r²SCAN run on a-InGaZnO4 cooled at a rate of 3 × 10¹² K/s, In atom (bonded to 5 O; to 6 O without the defect; 2.52 Å from the defect) at an O vacancy (charge +2; the missing O was bonded to 2 In and 2 Ga; nearest metals Ga at 2.0 Å, Ga at 2.3 Å, In at 2.5 Å, In at 2.5 Å and Ga at 3.0 Å) (remark: not checked against measurements; a learned potential made the glass; without the cell's charged background, about 0.2 eV higher per unit of positive charge; with the core hole its sign may differ) finished: In 1s binding energy shift in the initial-state approximation, relative to the In mean in the pristine film = 0.31 eV, change in the atom's initial-state In 1s binding energy on introducing the defect = 0.27 eV